DFT results

crystal & symmetry & case & functional & result \\
\hline
Zr$_4$CuN$_2$ & Cmcm & C interstitial (C$_{i}$) & r2SCAN meta-GGA & binding energy for single-C insertion -0.28 eV; change in cell volume induced by one extra carbon atom 6.3 Å^3; change in the cell's net magnetic moment due to a single carbon interstitial 0.00 Bohr magnetons \\
N$_2$S$_3$O$_5$ & P2$_1$/c & (11$\bar{1}$) slab & r2SCAN+rVV10 & E$_{surf}$ 0.13 J m-2 \\
Ag$_3$InGa$_2$Se$_6$ & I$\bar{4}$ & Co interstitial (Co$_{i}$) & the study of a defect (r2SCAN+rVV10, against HSE06's band edges) & formation energy of the defect with the Fermi level at mid-gap, under growth conditions that favour it 1.47 eV; formation energy of the interstitial with the Fermi level at midgap, referenced to the pure element 1.44 eV \\
Ti$_2$ZnO & Cmcm & - & r2SCAN meta-GGA & shear modulus G 86 GPa; Young's modulus 218 GPa \\
KBiP2S6 & P21 & - & r2SCAN meta-GGA & energy separation to the next conduction band at the CBM 0.40 eV; smallest energy separation to the next band among states near the valence band maximum 0.06 eV; smallest principal effective mass of holes 1.20 m₀; hole effective mass in the heaviest direction 5.20 m₀; energy separation between the VBM and the opposite-spin valence band edge 0.00 eV; splitting between the top two valence bands at the VBM 0.21 eV \\
GaSiO$_3$ & I4$_1$/a & - & r2SCAN meta-GGA & atomic volume 15.7 A^3/atom \\
Fe$_2$Zn & P$\bar{3}$m1 & - & r2SCAN meta-GGA & largest atomic magnetic moment 2.57 Bohr magnetons; net magnetization 1.53 T; abs((N_↑ − N_↓)/(N_↑ + N_↓)) at E$_F$ 29 %; energy gain of the FM state over the most stable alternative spin configuration 66 meV per magnetic atom \\
Ba$_2$Ti$_{11}$O$_{24}$ & P1 & - & HSE06 hybrid DFT & calculated E$_g$^SOC 4.36 eV \\